DFT results

PBEsol predicts that the (001) surface of CaMgGe (P4/nmm) (14.6 Å film) (remark: doubtful: the gap is so narrow that the bands may be crossed or inverted) has a computed Eg (direct) of 0.060 eV.